DFT results

DFT (LDA) gives Ba2SrCo3O6 [C2] a mean nearest-neighbour (NN) distance of barium for a coordination number of 14 of 2.990 Å and a mean nearest-neighbour (NN) distance of strontium for a coordination number of 14 of 2.942 Å.